Crystal	Case	Functional	Remark	Result
a-Si₃N₄ with 4.3 NH₂/nm² and 4.3 NH/nm²	reaction Ru(acac)2(CO)2 → RuC12H14O6* (in which the surface's Si-N bond parts; Ru(acac)2(CO)2 = bis(acetylacetonato)dicarbonylruthenium), 2.33 nm² cell, gas at 10 Pa	transition-state theory on optB88-vdW//r²SCAN+rVV10	r2SCAN+rVV10 missed its lab check on sticking probabilities; its edge-sharing tetrahedra may be unusually reactive; one patch of a glass that a learned potential made; the slab has a lower form	Arrhenius activation energy at 250 °C, relative to the adsorbed state 1.37 eV; log10(k/s⁻¹) from the adsorbed state at 250 °C -2.2; lg(k_rev/s⁻¹), T = 250 °C 0.2; base-10 logarithm of the per-site forward rate in s⁻¹ at 250 °C, assuming no reverse reaction -7.1
clean W(110)	reaction Hf(NO3)4 → HfN4O12* (with its ring open) at a full inhibitor layer of acetic acid (bound by AcOH → C2H3O2* + ½ H2; 7.4 per nm²), 1.48 nm² cell, gas at 10 Pa	transition-state theory on r²SCAN+rVV10	not checked against measurements; from a constrained structure, not a true saddle; its electronic state is in doubt; other bonds change too; the adsorbed precursor is ionized, so this holds only at about one per cell; the inhibitors move aside, over an unknown barrier; the top may be a constrained point on the way into the layer; with estimated vibrations	Arrhenius activation energy at 250 °C, relative to the adsorbed state 1.35 eV; log10 of the frequency factor for reaction of the adsorbed molecule in s⁻¹ at 250 °C 11.2; log10(k/s⁻¹) from the adsorbed state at 250 °C -1.9
bare TiC(100) surface	reaction [C4H9S]* + Hf(NMe2)4 → NMe2* + [C4H9S]Hf(NMe2)3 (Hf(NMe2)4 = tetrakis(dimethylamido)hafnium) at a full inhibitor layer of butanethiol (bound by BuSH → C4H9S* + H*; 2.5 per nm²), 1.21 nm² cell, gas at 10 Pa	transition-state theory on optB88-vdW//r²SCAN+rVV10	not checked against measurements; from a constrained structure, not a true saddle; the true top may be higher; with estimated vibrations	Arrhenius activation energy at 250 °C, relative to the adsorbed state 1.20 eV; log10(k/s⁻¹) from the adsorbed state at 250 °C -1.8; log10 of the reaction probability at 250 °C -10.5
clean Ru(0001)	reaction C5H9O2* + H2O → tBuCOOH + OH* at a full inhibitor layer of pivalic acid (bound by tBuCOOH → C5H9O2* + ½ H2; 3.8 per nm²), 1.57 nm² cell, gas at 10 Pa	transition-state theory on optB88-vdW//r²SCAN+rVV10	r2SCAN+rVV10 missed its lab check on layers' densities and losses; with estimated vibrations	Arrhenius activation energy at 250 °C, relative to the adsorbed state 0.71 eV; log10(k/s⁻¹) from the adsorbed state at 250 °C 6.1; Arrhenius activation energy of the gaseous product's desorption step, 250 °C 1.08 eV; log10 k_des (k_des in s⁻¹) for the gaseous product at 250 °C 9.1; log10 of the reaction probability at 250 °C -7.4
methylated amorphous SiO2 (a model of SiOCH), with 2.8 Si-CH3 and 1.4 OH per nm²	reaction C2H3O2* + HCl → AcOH + Cl* at a full inhibitor layer of acetic acid (bound by AcOH + OH* → C2H3O2* + H2O; 0.7 per nm²), 1.45 nm² cell, gas at 10 Pa	transition-state theory on r²SCAN+rVV10	this method missed its lab check on layers' densities and losses; a higher saddle may lie on the way; one patch of a glass that a learned potential made; the saddle covers only part of the step; the slab may have a lower form	Arrhenius activation energy at 250 °C, relative to the adsorbed state 0.75 eV; log10 of the frequency factor for reaction of the adsorbed molecule in s⁻¹ at 250 °C 10.6; log10(k/s⁻¹) from the adsorbed state at 250 °C 3.3; lg(k_rev/s⁻¹), T = 250 °C 5.3; log10 of the reaction probability at 250 °C -8.5
clean Rh(111)	reaction Ru(tmm)(CO)3 → C7H5O3Ru* + H* (by C-H scission; Ru(tmm)(CO)3 = tricarbonyl(trimethylenemethane)ruthenium) at a full inhibitor layer of aniline (bound by aniline → C6H6N* + ½ H2; 3.0 per nm²), 0.99 nm² cell, gas at 10 Pa	transition-state theory on r²SCAN+rVV10	not checked against measurements; r2SCAN+rVV10's magnetism here may be an artefact; with estimated vibrations	Arrhenius activation energy at 250 °C, relative to the adsorbed state 1.74 eV; log10 of the frequency factor for reaction of the adsorbed molecule in s⁻¹ at 250 °C 11.3; log10(k/s⁻¹) from the adsorbed state at 250 °C -5.4; lg(k_rev/s⁻¹), T = 250 °C 8.5; log10 of the reaction probability at 250 °C -16.3
non-crystalline RuO₂ skin on Ru(0001) carrying 3.8 OH groups per nm² (native oxide of ruthenium, modelled)	reaction O-H* + Hf(NMe2)4 → O-Hf(NMe2)3* + HNMe2 (Hf(NMe2)4 = tetrakis(dimethylamido)hafnium) at a full inhibitor layer of acetylacetone (enol) (bound by Hacac + OH* → C5H7O2* + H2O; 2.5 per nm²), 1.57 nm² cell, gas at 10 Pa	transition-state theory on rev-vdW-DF2//r²SCAN+rVV10	not checked against measurements; an upper limit; its electronic state is in doubt; one patch of a glass that a learned potential made; with estimated vibrations	Arrhenius activation energy at 250 °C, relative to the adsorbed state 0.39 eV; log10(k/s⁻¹) from the adsorbed state at 250 °C 9.3; log10 of the reaction probability at 250 °C -3.6
bare TiN(100)	reaction RuCpEt(CO)2 → Ru(C5H5)(CO)2* + Et* (RuCpEt(CO)2 = dicarbonyl(cyclopentadienyl)(ethyl)ruthenium) at a full inhibitor layer of aniline (bound by aniline → C6H6N* + ½ H2; 4.5 per nm²), less one molecule per cell,, 1.78 nm² cell, gas at 10 Pa	transition-state theory on rev-vdW-DF2//r²SCAN+rVV10	not checked against measurements; with estimated vibrations	Arrhenius activation energy at 250 °C, relative to the adsorbed state 1.47 eV; log10(k/s⁻¹) from the adsorbed state at 250 °C 0.7; lg(k_rev/s⁻¹), T = 250 °C 11.2; base-10 logarithm of the per-site forward rate in s⁻¹ at 250 °C, assuming no reverse reaction -8.4
OH-terminated amorphous Al₂O₃ (7.2 OH nm⁻²)	reaction O-[C6H12BO2]* + MoCl5 → O-MoCl4* + [C6H12BO2]Cl at a full inhibitor layer of pinacolborane (bound by HBpin + H* → BC6H12O2* + H2; 2.7 per nm²), less one molecule per cell,, 1.11 nm² cell, gas at 10 Pa	transition-state theory on r²SCAN+rVV10	not checked against measurements; an unconfirmed saddle; one patch of a glass that a learned potential made; the slab has a lower form; with estimated vibrations	Arrhenius activation energy at 400 °C, relative to the adsorbed state 1.14 eV; log10 of the frequency factor for reaction of the adsorbed molecule in s⁻¹ at 400 °C 14.0; log10(k/s⁻¹) from the adsorbed state at 400 °C 5.5; lg(k_rev/s⁻¹), T = 400 °C 10.1; log10 of the reaction probability at 400 °C -3.5
distorted cubic TaN(100), bare	reaction Mo(cht)(CO)3 → C10H7MoO3* + H* (by C-H scission, on the surface's metal atoms; Mo(cht)(CO)3 = tricarbonyl(cycloheptatriene)molybdenum), 1.54 nm² cell, gas at 10 Pa	transition-state theory on rev-vdW-DF2//r²SCAN+rVV10	this method missed its lab check on sticking probabilities; a structure isn't fully relaxed; its electronic state is in doubt; the adsorbed molecule has a nearly broken bond; the ideal slab's distortion is peculiar to this cell	Arrhenius activation energy at 250 °C, relative to the adsorbed state 0.86 eV; log10(k/s⁻¹) from the adsorbed state at 250 °C 5.1
wurtzite ZnO(0001) surface hydroxylated with 5.6 OH/nm² at bridging sites	reaction O-H* + Hf(NEtMe)4 → O-Hf(NEtMe)3* + HNEtMe (Hf(NEtMe)4 = tetrakis(ethylmethylamido)hafnium), 1.08 nm² cell, gas at 10 Pa	transition-state theory on r²SCAN+rVV10	this method missed its lab check on sticking probabilities; crowded by its periodic images; includes a rearrangement of the surface; other bonds change too; the polar slab has an unscreened field; with estimated vibrations	Arrhenius activation energy at 250 °C, relative to the adsorbed state 0.53 eV; log10 of the frequency factor for reaction of the adsorbed molecule in s⁻¹ at 250 °C 14.3; log10(k/s⁻¹) from the adsorbed state at 250 °C 9.3
Si(110), with one H on each top Si atom	reaction Mo(CO)6 → Mo(CO)5* + CO, 1.25 nm² cell, gas at 10 Pa	transition-state theory on ωB97M-V//r²SCAN+rVV10	r2SCAN+rVV10 missed its lab check on sticking probabilities	Arrhenius activation energy at 250 °C, relative to the adsorbed state 1.38 eV; log10(k/s⁻¹) from the adsorbed state at 250 °C -0.2; lg(k_rev/s⁻¹), T = 250 °C 4.0; log10 of the reaction probability at 250 °C -13.9